Relaxed structures from a DFT study of the reaction AsH2C(CH3)3(g) → AsH2* + C(CH3)3* (dissociative adsorption; AsH2 goes to the In atom and C(CH3)3 to the P atom) at two bonded surface atoms (bare In and bare P) on clean InP(110)

They can include metastable forms and reference structures, such as a clean host or a free molecule. Learned potentials proposed many of the starting structures, and made any amorphous part.

A slab (AsC4H23In30P30), relaxed in r2SCAN+rVV10 with the first 24 atoms held:
88
Lattice="12.4857 0 0 0 11.7716 0 0 0 27.5" pbc="T T F"
H 0 1.01 6
H 4.162 1.01 6
H 8.324 1.01 6
H 0 6.896 6
H 4.162 6.896 6
H 8.324 6.896 6
H 2.081 3.589 6.261
H 6.243 3.589 6.261
H 10.405 3.589 6.261
H 2.081 9.475 6.261
H 6.243 9.475 6.261
H 10.405 9.475 6.261
In 0 0 7.429
In 4.162 0 7.429
In 8.324 0 7.429
P 2.081 4.414 7.429
P 6.243 4.414 7.429
P 10.405 4.414 7.429
In 0 5.886 7.429
In 4.162 5.886 7.429
In 8.324 5.886 7.429
P 2.081 10.3 7.429
P 6.243 10.3 7.429
P 10.405 10.3 7.429
P 0 1.391 9.532
P 4.162 1.394 9.529
P 8.326 1.393 9.529
In 2.081 2.869 9.483
In 6.244 2.868 9.48
In 10.406 2.868 9.481
P 0.002 7.278 9.532
P 4.162 7.27 9.536
P 8.324 7.279 9.532
In 2.086 8.748 9.476
In 6.238 8.749 9.478
In 10.406 8.75 9.479
P 2.08 4.307 11.597
P 6.245 4.307 11.59
P 10.407 4.31 11.594
In 0.003 5.793 11.581
In 4.162 5.786 11.592
In 8.324 5.791 11.579
P 2.082 10.187 11.592
P 6.244 10.19 11.592
P 10.408 10.185 11.597
In 0.002 11.672 11.575
In 4.161 11.673 11.57
In 8.328 11.67 11.569
P 4.158 1.405 13.643
P 8.321 1.402 13.639
P 0.011 1.398 13.652
In 6.235 2.882 13.744
In 10.41 2.861 13.737
P 0.005 7.275 13.675
P 4.165 7.255 13.669
P 8.32 7.277 13.672
In 2.098 8.739 13.736
In 6.228 8.744 13.736
In 10.405 8.743 13.746
In 2.088 2.893 13.763
In 0.015 5.376 15.332
In 8.328 5.368 15.315
In 4.155 11.297 15.298
In 8.341 11.295 15.297
In 12.476 11.282 15.306
In 4.173 5.527 15.533
P 6.248 10.069 15.946
P 2.091 4.144 15.982
P 6.25 4.128 15.957
P 10.412 4.137 15.967
P 2.078 10.046 15.955
P 10.402 10.035 15.971
H 4.212 8.668 17.611
As 4.169 7.178 17.8
H 7.085 6.314 17.902
H 7.02 8.069 18.17
H 2.891 7.103 18.597
C 6.893 7.093 18.645
H 5.465 4.76 19.026
C 5.506 6.927 19.257
H 7.648 6.995 19.431
C 5.317 5.515 19.801
H 5.391 8.987 19.944
H 4.326 5.376 20.239
C 5.26 7.976 20.333
H 6.058 5.333 20.587
H 4.259 7.895 20.76
H 5.982 7.832 21.145

A slab (AsC4H23In30P30), relaxed in r2SCAN+rVV10 with the first 24 atoms held:
88
Lattice="12.4857 0 0 0 11.7716 0 0 0 27.5" pbc="T T F"
H 0 1.01 6
H 4.162 1.01 6
H 8.324 1.01 6
H 0 6.896 6
H 4.162 6.896 6
H 8.324 6.896 6
H 2.081 3.589 6.261
H 6.243 3.589 6.261
H 10.405 3.589 6.261
H 2.081 9.475 6.261
H 6.243 9.475 6.261
H 10.405 9.475 6.261
In 0 0 7.429
In 4.162 0 7.429
In 8.324 0 7.429
P 2.081 4.414 7.429
P 6.243 4.414 7.429
P 10.405 4.414 7.429
In 0 5.886 7.429
In 4.162 5.886 7.429
In 8.324 5.886 7.429
P 2.081 10.3 7.429
P 6.243 10.3 7.429
P 10.405 10.3 7.429
P 0 1.39 9.533
P 4.162 1.394 9.529
P 8.325 1.395 9.529
In 2.08 2.867 9.479
In 6.243 2.869 9.483
In 10.407 2.868 9.481
P 0.001 7.28 9.531
P 4.162 7.269 9.538
P 8.323 7.275 9.534
In 2.086 8.749 9.479
In 6.239 8.746 9.474
In 10.403 8.75 9.478
P 2.08 4.307 11.589
P 6.245 4.305 11.599
P 10.41 4.306 11.596
In 0.003 5.794 11.579
In 4.163 5.786 11.594
In 8.327 5.786 11.58
P 2.082 10.189 11.595
P 6.243 10.192 11.582
P 10.402 10.185 11.596
In 4.162 11.676 11.572
In 8.325 11.675 11.57
In 12.483 11.668 11.575
P 4.16 1.406 13.648
P 8.319 1.404 13.645
P 0.005 1.384 13.657
In 2.079 2.879 13.74
In 10.409 2.859 13.743
P 0.006 7.277 13.671
P 4.165 7.267 13.668
P 8.323 7.273 13.67
In 2.096 8.746 13.742
In 6.237 8.745 13.72
In 10.407 8.743 13.745
In 6.235 2.888 13.763
In 0 5.373 15.322
In 8.313 5.377 15.329
In 0.01 11.27 15.32
In 4.165 11.291 15.298
In 8.35 11.288 15.294
In 4.155 5.518 15.495
P 6.258 10.056 15.926
P 2.073 4.13 15.954
P 6.235 4.148 15.98
P 10.399 4.14 15.969
P 2.099 10.033 15.974
P 10.411 10.03 15.973
H 6.64 7.782 17.981
As 3.836 6.635 18.065
H 4.775 9.488 18.274
H 2.465 7.162 18.41
H 3.698 5.329 18.807
H 6.666 6.302 18.965
C 6.429 7.369 18.97
C 4.629 9.103 19.284
C 4.98 7.624 19.378
H 3.598 9.292 19.587
H 7.098 7.858 19.685
H 5.289 9.667 19.951
C 4.7 7.087 20.776
H 4.955 6.031 20.865
H 3.653 7.215 21.058
H 5.31 7.642 21.497

A slab (AsC4H23In30P30), relaxed in r2SCAN+rVV10 with the first 24 atoms held:
88
Lattice="12.4857 0 0 0 11.7716 0 0 0 27.5" pbc="T T F"
H 0 1.01 6
H 4.162 1.01 6
H 8.324 1.01 6
H 0 6.896 6
H 4.162 6.896 6
H 8.324 6.896 6
H 2.081 3.589 6.261
H 6.243 3.589 6.261
H 10.405 3.589 6.261
H 2.081 9.475 6.261
H 6.243 9.475 6.261
H 10.405 9.475 6.261
In 0 0 7.429
In 4.162 0 7.429
In 8.324 0 7.429
P 2.081 4.414 7.429
P 6.243 4.414 7.429
P 10.405 4.414 7.429
In 0 5.886 7.429
In 4.162 5.886 7.429
In 8.324 5.886 7.429
P 2.081 10.3 7.429
P 6.243 10.3 7.429
P 10.405 10.3 7.429
P 0.001 1.395 9.525
P 4.162 1.389 9.537
P 8.322 1.393 9.528
In 2.085 2.866 9.481
In 6.241 2.867 9.479
In 10.403 2.865 9.478
P 0.003 7.283 9.527
P 4.161 7.261 9.545
P 8.32 7.277 9.532
In 6.233 8.748 9.478
In 10.399 8.749 9.476
In 2.095 8.75 9.479
P 2.085 4.311 11.599
P 6.245 4.301 11.591
P 10.402 4.308 11.591
In 4.176 5.788 11.618
In 8.318 5.791 11.58
In 12.482 5.785 11.562
P 2.084 10.186 11.596
P 6.244 10.189 11.591
P 10.395 10.199 11.581
In 0 11.666 11.557
In 4.166 11.672 11.586
In 8.315 11.688 11.58
P 12.48 1.383 13.636
P 0.006 7.305 13.627
P 4.184 1.381 13.687
P 8.296 1.422 13.653
In 2.099 2.824 13.694
In 10.397 2.857 13.728
P 4.172 7.217 13.704
P 8.318 7.28 13.663
In 2.138 8.732 13.741
In 6.214 8.739 13.734
In 10.39 8.759 13.723
In 6.216 2.938 13.782
In 8.291 5.399 15.335
In 12.352 5.465 15.301
In 4.181 11.239 15.333
In 12.48 11.241 15.274
In 8.324 11.291 15.289
P 2.114 4.38 15.761
In 4.323 5.846 15.874
P 10.372 4.14 15.972
P 6.247 4.165 15.999
P 2.078 10.021 15.956
P 6.273 10.022 15.964
P 10.396 10.032 15.953
H 1.529 1.448 16.465
H 0.061 2.412 16.781
H 3.83 2.336 17.017
C 1.051 2.145 17.161
C 1.937 3.368 17.371
C 3.328 2.907 17.804
H 2.666 7.297 18.012
As 4.181 7.413 17.99
H 0.922 1.623 18.115
H 3.976 3.745 18.066
H 0.297 4.536 18.208
C 1.328 4.266 18.45
H 1.91 5.178 18.59
H 3.236 2.265 18.686
H 4.323 6.194 18.899
H 1.312 3.724 19.401

A slab (AsC4H23In30P30), relaxed in r2SCAN+rVV10 with the first 24 atoms held:
88
Lattice="12.4857 0 0 0 11.7716 0 0 0 27.5" pbc="T T F"
H 0 1.01 6
H 4.162 1.01 6
H 8.324 1.01 6
H 0 6.896 6
H 4.162 6.896 6
H 8.324 6.896 6
H 2.081 3.589 6.261
H 6.243 3.589 6.261
H 10.405 3.589 6.261
H 2.081 9.475 6.261
H 6.243 9.475 6.261
H 10.405 9.475 6.261
In 0 0 7.429
In 4.162 0 7.429
In 8.324 0 7.429
P 2.081 4.414 7.429
P 6.243 4.414 7.429
P 10.405 4.414 7.429
In 0 5.886 7.429
In 4.162 5.886 7.429
In 8.324 5.886 7.429
P 2.081 10.3 7.429
P 6.243 10.3 7.429
P 10.405 10.3 7.429
P 0.001 1.391 9.533
P 4.162 1.384 9.536
P 8.324 1.393 9.532
In 2.085 2.862 9.477
In 6.239 2.863 9.478
In 10.406 2.865 9.479
P 0 7.278 9.532
P 4.162 7.28 9.529
P 8.326 7.278 9.53
In 2.08 8.755 9.483
In 6.244 8.753 9.48
In 10.406 8.755 9.482
P 2.082 4.301 11.592
P 6.243 4.304 11.593
P 10.408 4.299 11.597
In 0.002 5.786 11.575
In 4.16 5.787 11.57
In 8.327 5.783 11.57
P 2.079 10.193 11.597
P 6.244 10.193 11.591
P 10.406 10.196 11.595
In 0.002 11.679 11.582
In 4.162 11.672 11.591
In 8.323 11.678 11.58
P 4.157 7.291 13.644
P 8.32 7.287 13.641
P 0.005 1.389 13.676
P 4.164 1.37 13.668
P 8.32 1.391 13.673
In 2.098 2.854 13.736
In 6.228 2.857 13.737
In 10.406 2.857 13.746
P 0.01 7.284 13.652
In 10.409 8.747 13.738
In 6.234 8.768 13.745
In 2.088 8.779 13.762
In 4.154 5.41 15.299
In 8.338 5.407 15.298
In 12.475 5.396 15.306
In 0.014 11.261 15.333
In 8.327 11.253 15.316
In 4.171 11.414 15.532
P 6.245 4.181 15.948
P 10.401 4.149 15.972
P 2.077 4.16 15.956
P 2.091 10.029 15.982
P 6.248 10.016 15.958
P 10.411 10.022 15.968
H 4.19 2.777 17.635
As 4.156 1.285 17.806
H 7.081 0.465 17.907
H 6.989 2.211 18.215
H 2.873 1.194 18.595
C 6.874 1.224 18.667
H 5.485 10.632 18.991
C 5.485 1.022 19.267
H 7.626 1.117 19.455
C 5.315 11.368 19.781
H 5.329 3.066 19.998
H 4.321 11.205 20.204
C 5.217 2.044 20.364
H 6.049 11.183 20.572
H 4.217 1.933 20.787
H 5.941 1.898 21.174

A slab (AsC4H23In30P30), relaxed in r2SCAN+rVV10 with the first 24 atoms held:
88
Lattice="12.4857 0 0 0 11.7716 0 0 0 27.5" pbc="T T F"
H 0 1.01 6
H 4.162 1.01 6
H 8.324 1.01 6
H 0 6.896 6
H 4.162 6.896 6
H 8.324 6.896 6
H 2.081 3.589 6.261
H 6.243 3.589 6.261
H 10.405 3.589 6.261
H 2.081 9.475 6.261
H 6.243 9.475 6.261
H 10.405 9.475 6.261
In 0 0 7.429
In 4.162 0 7.429
In 8.324 0 7.429
P 2.081 4.414 7.429
P 6.243 4.414 7.429
P 10.405 4.414 7.429
In 0 5.886 7.429
In 4.162 5.886 7.429
In 8.324 5.886 7.429
P 2.081 10.3 7.429
P 6.243 10.3 7.429
P 10.405 10.3 7.429
P 0.001 1.39 9.533
P 4.163 1.394 9.529
P 8.326 1.395 9.529
In 2.081 2.867 9.479
In 6.244 2.869 9.483
In 10.408 2.868 9.481
P 0.002 7.28 9.531
P 4.162 7.269 9.538
P 8.324 7.275 9.533
In 2.087 8.749 9.479
In 6.239 8.746 9.474
In 10.404 8.75 9.479
P 2.08 4.307 11.59
P 6.246 4.305 11.599
P 10.411 4.306 11.596
In 0.004 5.794 11.578
In 4.164 5.786 11.595
In 8.328 5.786 11.579
P 2.082 10.19 11.595
P 6.244 10.193 11.582
P 10.403 10.185 11.596
In 4.162 11.676 11.572
In 8.326 11.675 11.57
In 12.483 11.668 11.575
P 4.161 1.406 13.648
P 8.32 1.404 13.645
P 0.006 1.384 13.658
In 2.079 2.879 13.741
In 10.409 2.859 13.743
P 0.007 7.277 13.671
P 4.166 7.267 13.668
P 8.324 7.273 13.669
In 2.097 8.746 13.742
In 6.239 8.746 13.72
In 10.407 8.743 13.745
In 6.236 2.888 13.762
In 0.001 5.374 15.322
In 8.315 5.378 15.328
In 0.011 11.27 15.32
In 4.166 11.291 15.298
In 8.352 11.288 15.294
In 4.157 5.519 15.494
P 6.259 10.056 15.926
P 2.075 4.131 15.954
P 6.237 4.148 15.979
P 10.401 4.141 15.968
P 2.101 10.033 15.974
P 10.412 10.03 15.973
H 6.655 7.777 17.974
As 3.849 6.628 18.068
H 4.788 9.48 18.284
H 2.481 7.155 18.425
H 3.716 5.319 18.806
H 6.683 6.288 18.944
C 6.448 7.355 18.96
C 4.652 9.09 19.293
C 5.002 7.61 19.378
H 3.624 9.28 19.606
H 7.123 7.836 19.676
H 5.318 9.651 19.956
C 4.73 7.069 20.776
H 4.988 6.012 20.86
H 3.685 7.195 21.065
H 5.345 7.622 21.496

A slab (AsC4H23In30P30), relaxed in r2SCAN+rVV10 with the first 24 atoms held:
88
Lattice="12.4857 0 0 0 11.7716 0 0 0 27.5" pbc="T T F"
H 0 1.01 6
H 4.162 1.01 6
H 8.324 1.01 6
H 0 6.896 6
H 4.162 6.896 6
H 8.324 6.896 6
H 2.081 3.589 6.261
H 6.243 3.589 6.261
H 10.405 3.589 6.261
H 2.081 9.475 6.261
H 6.243 9.475 6.261
H 10.405 9.475 6.261
In 0 0 7.429
In 4.162 0 7.429
In 8.324 0 7.429
P 2.081 4.414 7.429
P 6.243 4.414 7.429
P 10.405 4.414 7.429
In 0 5.886 7.429
In 4.162 5.886 7.429
In 8.324 5.886 7.429
P 2.081 10.3 7.429
P 6.243 10.3 7.429
P 10.405 10.3 7.429
P 0 1.392 9.532
P 4.161 1.394 9.529
P 8.325 1.392 9.529
In 2.08 2.869 9.483
In 6.244 2.867 9.48
In 10.406 2.869 9.481
P 0.001 7.277 9.532
P 4.162 7.27 9.536
P 8.323 7.278 9.533
In 2.085 8.747 9.476
In 6.238 8.748 9.478
In 10.406 8.75 9.479
P 2.079 4.307 11.597
P 6.244 4.307 11.591
P 10.406 4.311 11.594
In 0.002 5.793 11.582
In 4.162 5.786 11.592
In 8.322 5.792 11.581
P 2.081 10.186 11.592
P 6.243 10.19 11.592
P 10.407 10.184 11.597
In 0.001 11.672 11.576
In 4.16 11.672 11.57
In 8.327 11.669 11.569
P 4.154 1.403 13.644
P 8.321 1.404 13.637
P 0.01 1.398 13.653
In 6.232 2.877 13.744
In 10.411 2.862 13.737
P 0.004 7.275 13.675
P 4.165 7.256 13.67
P 8.319 7.276 13.674
In 2.097 8.739 13.734
In 6.228 8.744 13.736
In 10.404 8.743 13.747
In 2.087 2.894 13.763
In 0.013 5.377 15.333
In 8.325 5.364 15.314
In 4.152 11.295 15.302
In 8.339 11.298 15.295
In 12.474 11.281 15.307
In 4.173 5.526 15.532
P 6.247 10.07 15.947
P 2.09 4.146 15.982
P 6.248 4.124 15.957
P 10.411 4.137 15.968
P 2.075 10.043 15.956
P 10.399 10.036 15.972
H 4.226 8.659 17.615
As 4.201 7.169 17.807
H 7.127 6.315 17.871
H 7.053 8.073 18.12
H 2.938 7.085 18.626
C 6.942 7.102 18.607
H 5.527 4.764 19.023
C 5.564 6.932 19.242
H 7.708 7.017 19.384
C 5.393 5.523 19.798
H 5.468 8.995 19.925
H 4.411 5.384 20.255
C 5.334 7.986 20.318
H 6.15 5.347 20.568
H 4.336 7.913 20.753
H 6.063 7.841 21.122
